Calculated properties

When Ti2GeN (R-3m, #166) is calculated with HSE06, the formation energy is -1.18 eV per atom. We ran PBEsol on ordered Cd0.75Zn0.25Te (P-4m2, #115) and found that its formation energy is -0.37 eV per atom. When ordered InAs0.4Sb0.6 (R3m, #160) is calculated with r2SCAN, the formation energy is -0.28 eV per atom. We ran LDA on Rb2KTlBr4 (P2/m) and found that its formation energy is -1.73 eV per atom. We ran WC on ordered Sc0.5Ga0.25Al0.25N (P4/mmm, #123) and found that its formation energy is -1.55 eV per atom. When InYSbAsO8 (I-4m2, #119) is calculated with MACE-MPA-0 (machine-learned potential), the formation energy is -1.96 eV per atom. We ran WC on SnCu2MgTe3Se (Cm, #8) (remark: doubtful: it includes the strain energy of another functional's geometry) and found that its formation energy is -0.30 eV per atom. When the cesium niobium fluoride CsNbF3 (Pm-3m, #221) is calculated with PBEsol, the formation energy is -2.10 eV per atom. We ran r2SCAN on the francium potassium iodide FrKI2 (R-3m, #166) and found that its formation energy is -1.82 eV per atom. We ran WC on the rubidium potassium oxide RbKO (P4_2/mmc, #131) (remark: doubtful: it includes the strain energy of another functional's geometry) and found that its formation energy is -1.00 eV per atom. We ran optPBE-vdW on the platinum germanide Pt2Ge (P6_3/mmc, #194) and found that its formation energy is -0.18 eV per atom. When TlSbTeO6 (P312, #149) is calculated with rev-vdW-DF2 (remark: doubtful: it includes the strain energy of another functional's geometry), the formation energy is -1.24 eV per atom. We ran BEEF-vdW on NaLaOTe (P4/nmm, #129) and found that its formation energy is -2.20 eV per atom. We ran r2SCAN on intermetallic Hf2Al (I4/mmm, #139) and found that its formation energy is -0.29 eV per atom. We ran HSE06 on ordered Mg0.75Zn0.25Te (I-42m, #121) (remark: doubtful: it includes the strain energy of another functional's geometry) and found that its formation energy is -0.92 eV per atom. When intermetallic MoCuAl2 (P4/mmm, #123) is calculated with optB88-vdW, the formation energy is -0.21 eV per atom. We ran RPA@PBEsol on ScIrCoIn (F-43m) (remark: doubtful: it includes the strain energy of another functional's geometry) and found that its formation energy is -0.49 eV per atom. When ordered Ga0.25Al0.75Sb0.75As0.25 (Pm, #6) is calculated with LDA, the formation energy is -0.19 eV per atom. When SrAu2 (Fd-3m) is calculated with r2SCAN, the formation energy is -0.62 eV per atom. We ran r2SCAN+SOC on Mg2Y3In (P-3m1) and found that its formation energy is -0.34 eV per atom. We ran r2SCAN+rVV10 on Hf3TaC4 (Cmmm) and found that its formation energy is -1.12 eV per atom. When Pd2Si (P-62m) is measured, the formation enthalpy is -240.2 kJ/mol. We ran r2SCAN on Pd2Si (Fm-3m) and found that its formation energy is -0.63 eV per atom. When GeSn8C (R3m, #160) is calculated with r2SCAN, the formation energy is 0.39 eV per atom. We ran AM05 on BaPd2Ag4 (I4/mmm) (remark: doubtful: it includes the strain energy of another functional's geometry) and found that its formation energy is -0.15 eV per atom.